Compound; Symmetry; Method; G [GPa]; Young's modulus of elasticity [GPa]
ReCaTlO5; Cmcm, No. 63; DFT (r2SCAN); 18; 44
GeF4 (germanium tetrafluoride); Cmce, No. 64; DFT (r2SCAN); 19; 47
gamma-triphosphorus pentanitride; -; DFT (r2SCAN); 129; 299
TiBeZnSr4BaN6; P4/nmm, No. 129; DFT (r2SCAN); 32; 84